Simulation summary

DFT-PBEsol gives the (110) surface of BN (space group F-43m) (8.9 Å film) an ionization energy of 6.70 eV.
DFT-PBE predicts that the (10-10) surface of Mg5ZnO6 (space group P31m) (14.9 Å film) has an ionization energy of 5.54 eV.
DFT-PBE predicts that a sheet of MnP2GeSe6 has an ionization energy of 5.12 eV.
HSE06@PBE gives the (001) surface of rock-salt CsCl (space group Fm-3m) (3.4 Å film) an ionization energy of 6.66 eV. Experiment gives CsCl (Pm-3m) an ionisation energy of 7.71 eV (photoelectric threshold).
DFT (r2SCAN) predicts that a 2D sheet of bismuth(III) telluride (space group R-3m, #166) (1-layer-thick film) has an ionization energy of 5.57 eV. As measured, Bi2Te3 (R-3m) has an ionisation energy of 5.3 eV (photoemission threshold).
DFT (LDA) predicts that a (110)-cut slab of SrCa₂F₆ (~10 Å thick ({111} of the parent cubic lattice)) has an ionization energy of 8.22 eV.
PBE+D3(BJ) gives a cubic dimagnesium stannide(111) slab (film thickness 3.9 Å) an ionization energy of 3.76 eV.
PBE0@PBE gives a sheet of Hf2SSe3 (space group Pm) (1 layer) an ionization energy of 6.49 eV.
HSE06@PBE predicts that an α-quartz silicon dioxide(0001) slab (film thickness 9.1 Å) has an ionization energy of 9.76 eV. In the lab, SiO2 (amorphous) shows an ionisation energy of 9.4 eV.
rev-vdW-DF2 predicts that a 2D sheet of chromium sulfur bromide (space group Pmmn, #59) (layer count 2) has an ionization energy of 5.88 eV.
vdW-DF gives a 2D sheet of InGaS₂ (space group R3m, #160) (layer count 3) (remark: doubtful) an ionization energy of 5.84 eV.
DFT (r2SCAN) predicts that an aluminium tantalate(110) slab (space group I4₁md, #109) (film thickness 4.6 Å) has an ionization energy of 8.33 eV.